gaseous [MoI4]2 was studied in PBE0-D3(BJ) (remark: a ground state's spin is unsure), where its d_min(Mo-I), central atom to ligand equals 2.580 Å, its largest Mo-I separation between central Mo and a ligand I equals 2.919 Å, its IAO partial charge of the central Mo atom equals 0.64 e, its QTAIM charge on the central Mo equals 1.24 e and its interatomic distance between the two central atoms equals 4.144 Å.